Calculated properties

Calculations on Ga on Al's site next to interstitial H in α-Al2O3 [R-3c] (net spin 0 μB at charge +1 and 1 μB at charge 0, in a metastable form at charge +1) with HISS (remark: one charge is never the lowest (negative U); one vibration describes it poorly; from an extrapolated curve; such values missed their lab check) yield a S (q = 0, from the q = +1 geometry) of 58.

Calculations on Li on Ga's site next to interstitial F in wurtzite GaN [P63mc] (net spin 0 μB at charge -1 and 1 μB at charge -2) with HISS (remark: a lower electronic state was found; one vibration describes it poorly; such values missed their lab check) yield a S (q = -1, from the q = -2 geometry) of 90, an effective phonon energy ħΩ in charge state -1, along the -1/-2 configuration coordinate of 29 meV and an effective phonon energy ħΩ in charge state -2, along the -1/-2 configuration coordinate of 38 meV.